Pb3Sn2Se4Te in R3m was studied in optB88-vdW, where its energy of formation equals -0.52 eV/atom.